Calculated properties

ScBi2InO6 (space group R3) / r²SCAN / heat of formation -2.0 eV atom⁻¹
Os4Al3Si (space group P4/mmm) / HISS / B0 289 GPa
Mg7S2Se3Te2 (space group R3m) / GGA-PBEsol (remark: doubtful) / average high-frequency dielectric constant 4.945 / zero-frequency electronic refractive index (directional average) 2.224
Zr2As (space group I4/mmm), external pressure of 16 GPa / SevenNet-l3i5 (machine-learned potential) / minimum optical phonon frequency ω_min at the Γ point (imaginary modes negative) 104.3 cm⁻¹